According to r2SCAN, the (13-3) facet of Ga<sub>5</sub>As<sub>3</sub>Se<sub>3</sub> (Cm) has a surface energy of 0.65 J/m².
According to r2SCAN, the (010) facet of MgZn<sub>2</sub>Se<sub>3</sub> (Cmc2<sub>1</sub>) has a surface energy of 0.41 J/m².
According to r2SCAN, the (021) surface of LaIrIn2 (Pbcm) has a surface energy of 0.99 J/m².
At the r2SCAN level, the (101) surface of Y4Pd3Ga16 (P4/mmm) shows a surface energy of 1.05 J/m².
According to r2SCAN+rVV10, the (001) facet of stolzite (PbWO<sub>4</sub>) has a surface energy of 0.50 J/m².
According to r2SCAN, the (310) facet of A15 Ta<sub>3</sub>Sb has a surface energy of 2.21 J/m².
At the r2SCAN level, the (100) facet of Zr<sub>3</sub>Hg (Pm-3n) shows a surface energy of 1.82 J/m².
According to r2SCAN, the (010) facet of Sc<sub>3</sub>GeS<sub>2</sub> (Immm) has a surface energy of 0.75 J/m².